Task: estimate the r2SCAN result for AlSnTaO$_{6}$ (space group P-31c, trigonal).
Answer: ab-plane effective electron mass 0.73 m0 and effective electron mass in the c direction 0.66 m0

Q: What does r2SCAN give for Sr$_{2}$NiSn$_{6}$ (space group P-3m1, trigonal)?
A: The dip position in the reflection spectrum is 400 nm and the reflectivity at the bottom of the spectral dip is 57 %.

Q: What does r2SCAN+rVV10 give for BaLaPtTe$_{3}$ (space group Cmcm, orthorhombic)?
A: The V$_{zz}$(Ba) is -3.15 ×10²¹ V/m², the Ba quadrupolar asymmetry parameter η$_{Q}$ is 0.03, the Ba quadrupolar coupling constant C$_{Q}$ (absolute value) is 18.0 MHz, the frequency of the uppermost Ba NQR line is 8.99 MHz, the V$_{zz}$(La) is -1.92 ×10²¹ V/m² and the La quadrupolar asymmetry parameter η$_{Q}$ is 0.70.

Q: What does r2SCAN give for Sr3CaHf4O12 (space group Pm)?
A: The stiffness coefficient c$_{46}$ is 1.4 GPa.

Task: estimate the r2SCAN+U result for HoMnO$_{3}$ (holmium manganite) (space group Pnma, orthorhombic).
Answer: m$_{e}$* along b 0.74 m0, effective electron mass in the c direction 3.3 m0 and m$_{e}$* along a 3.6 m0

Task: estimate the r2SCAN result for FePt$_{6}$Ga (space group P4/mmm, tetragonal).
Answer: ħω_p 3.97 eV, v$_{F}$,rms 3.64 ×10⁵ m/s, ρ$_{0λ}$ product 12.2 ×10⁻¹⁶ Ω m², minimum plasma frequency 3.61 eV, maximum plasma energy ħω_p 4.14 eV and best-axis ρλ 11.2 ×10⁻¹⁶ Ω m²

Task: estimate the r2SCAN with spin–orbit coupling result for LiSn(CO$_{3}$)(PO$_{4}$) (space group P2$_{1}$/m, monoclinic).
Answer: r2SCAN+SOC band gap 4.20 eV

Task: estimate the r2SCAN+rVV10 result for KPbPu2Br8 (space group P2/m).
Answer: average volume per atom 36.3 A^3/atom